Calculations on HfZrCS (P$\bar{6}$m2, #187) with vdW-DF-C09 (remark: doubtful: it includes the strain energy of another functional's geometry) yield a heat of formation of -1.61 eV/atom.

With DFT-PBEsol, we obtain for In$_2$GaAlP$_4$ (I$\bar{4}$2m, #121) a heat of formation of -0.33 eV/atom.

Calculations on MgLaNi$_2$Bi$_2$ (P$\bar{3}$m1, #164) with PET-OMat-S (machine-learned potential) yield a heat of formation of -0.36 eV/atom.

Calculations on Ba3MgO (Pm-3m) with DFT (LDA) yield a heat of formation of -1.19 eV/atom.